DFT results

With PBEsol+DMFT, we obtain for monoclinic Ir<sub>5</sub>Co [Pm, monoclinic] a calculated energy band gap of 0.00 eV.

Calculations on neutral antisite sulfur on the tellurium sublattice (site 2 of 5) in trigonal MgCd<sub>5</sub>STe<sub>5</sub> [P3m1, trigonal] (36-atom cell, chemical potentials of the pure elements) with r²SCAN+D3(BJ)-ATM yield a ΔE<sub>f</sub> of -0.53 eV.

With HSE06, we obtain for the (001) surface of CsAuSe3 [C2/c] (10.6 Å film) an E<sub>surf</sub> of 0.07 J m-2.

With r2SCAN, we obtain for zirconium substituting for tantalum in monoclinic potassium tantalate [C2/m, monoclinic] (substituted fraction x = 1/6) a substitution energy of 1.24 eV.